Calculated properties

PBEsol run on CaPt2ZnGe (P4/nmm, #129) finished: compression modulus = 113 GPa
SevenNet-0 (machine-learned potential) run on Ti3Ni2In3 (P-62m) finished: lowest q = 0 optical phonon frequency ν_opt (minus sign if imaginary) = 62.66 cm^-1
HSE06+D3 run on Ga3AlSe3S (P3m1, #156), -0.75% biaxial strain in the (0001) plane finished: lattice parameter a = 3.681 angstrom, c = 32.77 angstrom, density = 4.363 g/cm³, mean nearest-neighbour distance = 2.413 angstrom, minimum distance from Ga to its nearest neighbors = 2.357 angstrom, maximum distance from Ga to its first-shell neighbors = 2.503 angstrom
HSE06 run on bismuth phosphide (BiP) (C2/m, #12), at 0.5 GPa finished: electronic density of states near the Fermi level (within about 0.2 eV) = 0.214 states/eV per atom, mean Fermi speed = 12.62 10⁵ m/s